Crystal & Functional & Remark & Result \\
\hline
P42/mnm MgF2(100) on I41/amd HfSiO4(110), fit 2 & r²SCAN+rVV10 & - & W_sep 1.93 J/m2; shortest interatomic distance across the interface 2.01 Å; interface dipole -0.313 eV \\
Pnma LaCrO3(001) on R-3c LaAlO3(10-14) & r²SCAN+rVV10 & - & W_sep 3.87 J/m2; shortest interatomic distance across the interface 1.89 Å; interface dipole -0.122 eV \\
hexagonal ZnO(11-20) on orthorhombic CdP2(100) & r²SCAN+rVV10 & - & W_sep 0.892 J/m2; shortest interatomic distance across the interface 2.33 Å; interface dipole 0.324 eV \\
inverse perovskite Ti3AlN(111) on hexagonal ZnO(11-20) & r²SCAN+rVV10 & this method failed a lab check: work of separation & W_sep 3.43 J/m2 \\
cubic Mg2Si(110) on tetragonal InGaSb2(112) [zincblende (110)] & r²SCAN+rVV10 & - & W_sep 1.40 J/m2; shortest interatomic distance across the interface 2.49 Å; interface dipole -0.556 eV \\
cubic Ir(110) on cubic Cu3Au(110), coincidence cell 3 & r²SCAN+rVV10 & - & W_sep 5.18 J/m2; shortest interatomic distance across the interface 2.59 Å; Φ(Ir) − Φ(Cu3Au) 0.751 eV \\
tetragonal CrO2(100) on Mn5Si3-type Ti5Si3(10-10) & r²SCAN+rVV10 & - & W_sep 5.32 J/m2; shortest interatomic distance across the interface 1.97 Å; Φ(CrO2) − Φ(Ti5Si3) 2.66 eV \\
cubic LuPd(100) on cubic CaO(100), coincidence cell 2 & r²SCAN+rVV10 & this method failed a lab check: work of separation & W_sep 1.21 J/m2 \\
cubic ZnS(110) on orthorhombic K2PtS2(011) & r²SCAN+rVV10 & - & W_sep 0.359 J/m2; shortest interatomic distance across the interface 2.42 Å; interface dipole 1.77 eV \\
P63mc BeO(10-10) on F-43m InP(100) & r²SCAN+rVV10 & - & W_sep 0.802 J/m2; shortest interatomic distance across the interface 2.22 Å; interface dipole -0.201 eV \\
cubic Ge(100) on cubic SiC2N4(100), coincidence cell 2 & r²SCAN+rVV10 & - & W_sep 0.606 J/m2; shortest interatomic distance across the interface 1.89 Å; interface dipole -0.563 eV \\
Sr-terminated orthorhombic perovskite-type SrZrO3(010)/Pt(001) interface & r²SCAN+rVV10 & this method failed a lab check: a work of adhesion's change between two substrates & W_sep 1.50 J/m2; work of adhesion (lesser of the work of separation and twice the metal surface energy) 1.50 J/m2; contact angle 114 degrees \\
face-centered cubic Au(110) on orthorhombic perovskite YScO3(001) & r²SCAN+rVV10 & this method failed a lab check: work of separation & W_sep 1.17 J/m2 \\
face-centered cubic Al(100) on post-perovskite CaPtO3(011) & r²SCAN+rVV10 & this method failed a lab check: work of separation & W_sep 5.34 J/m2 \\
body-centered cubic W(100) on β-TeO3(12-32) & r²SCAN+rVV10 & this method failed a lab check: work of separation & W_sep 5.40 J/m2 \\
body-centered cubic Ta(100) on tetragonal YB4(001), coincidence cell 2 & r²SCAN+rVV10 & - & W_sep 5.47 J/m2; shortest interatomic distance across the interface 2.18 Å; Φ(Ta) − Φ(YB4) -0.812 eV \\
CaF2-type NiSi2(110) on triclinic In4Sn3O12(001), coincidence cell 2 & r²SCAN+rVV10 & this method failed a lab check: work of separation & W_sep 1.70 J/m2 \\
body-centered cubic W(110) on monoclinic TaAs2(20-1) & r²SCAN+rVV10 & - & W_sep 3.53 J/m2; shortest interatomic distance across the interface 2.45 Å; Φ(W) − Φ(TaAs2) -0.211 eV \\
Fm-3m CaF2(111) on P-3m1 SrMg2As2(0001) & r²SCAN+rVV10 & - & W_sep 0.471 J/m2; shortest interatomic distance across the interface 2.08 Å; interface dipole -0.912 eV \\
Fm-3m Pt(111) on Pnma MgB4(100) & r²SCAN+rVV10 & this method failed a lab check: work of separation & W_sep 3.38 J/m2 \\
orthorhombic Pd3B(001) on orthorhombic AlGaN2(100) [wurtzite (11-20)], coincidence cell 3 & r²SCAN+rVV10 & this method failed a lab check: work of separation & W_sep 2.42 J/m2 \\
I-42d SiO2(001) on P-421m BaS3(001) & r²SCAN+rVV10 & - & W_sep 1.38 J/m2; shortest interatomic distance across the interface 2.19 Å; interface dipole 3.27 eV \\
P63/mmc PtSn(10-10) on 4H SiC(11-20) & r²SCAN+rVV10 & this method failed a lab check: work of separation & W_sep 1.91 J/m2 \\
Pm-3m KMgF3(100) on Pm-3m SrMnO3(100) & r²SCAN+rVV10 & - & W_sep 1.81 J/m2; shortest interatomic distance across the interface 2.00 Å; interface dipole -3.13 eV \\